{"compound": "Co1 Sc1 Si2", "space_group": "Pnma", "method": "r²SCAN", "interband imaginary permittivity ε″ at 0.5 eV": 25, "interband imaginary permittivity ε″ at 0.75 eV": 22, "interband imaginary permittivity ε″ at 1 eV": 21, "interband imaginary permittivity ε″ at 1.25 eV": 16, "interband imaginary permittivity ε″ at 1.5 eV": 20, "interband imaginary permittivity ε″ at 2 eV": 28}
{"compound": "Hf1 Ir2 Si1", "space_group": "Cmcm", "method": "r²SCAN", "interband imaginary permittivity ε″ at 0.5 eV": 57, "interband imaginary permittivity ε″ at 0.75 eV": 38, "interband imaginary permittivity ε″ at 1 eV": 33, "interband imaginary permittivity ε″ at 1.25 eV": 25, "interband imaginary permittivity ε″ at 1.5 eV": 19, "interband imaginary permittivity ε″ at 2 eV": 16}
{"compound": "Fe2 Hf3 In1", "space_group": "P4/mmm", "method": "r²SCAN", "interband imaginary permittivity ε″ at 3 eV": 19, "interband imaginary permittivity ε″ at 5 eV": 11}
{"compound": "Sb2 Sc1 Y1 Zr2", "space_group": "I4mm", "method": "r²SCAN", "interband imaginary permittivity ε″ at 3 eV": 12, "interband imaginary permittivity ε″ at 5 eV": 9.4}
{"compound": "Ti5FeIr4", "space_group": "P4/mmm", "method": "r²SCAN", "interband imaginary permittivity ε″ at 0.5 eV": 40, "interband imaginary permittivity ε″ at 0.75 eV": 45, "interband imaginary permittivity ε″ at 1 eV": 28, "interband imaginary permittivity ε″ at 1.25 eV": 23, "interband imaginary permittivity ε″ at 1.5 eV": 24, "interband imaginary permittivity ε″ at 2 eV": 26}
{"compound": "CaYRhPt", "space_group": "F-43m", "method": "r²SCAN", "interband imaginary permittivity ε″ at 0.5 eV": 134, "interband imaginary permittivity ε″ at 0.75 eV": 61, "interband imaginary permittivity ε″ at 1 eV": 35, "interband imaginary permittivity ε″ at 1.25 eV": 21, "interband imaginary permittivity ε″ at 1.5 eV": 14, "interband imaginary permittivity ε″ at 2 eV": 8.7}
{"compound": "Am2 O6 Y1", "space_group": "Immm", "method": "r²SCAN", "interband imaginary permittivity ε″ at 3 eV": 2.7, "interband imaginary permittivity ε″ at 5 eV": 5.4}
{"compound": "Ir1 Ru1 Si2 Sr2", "space_group": "P-4m2", "method": "r²SCAN", "interband imaginary permittivity ε″ at 3 eV": 7.3, "interband imaginary permittivity ε″ at 5 eV": 4.9}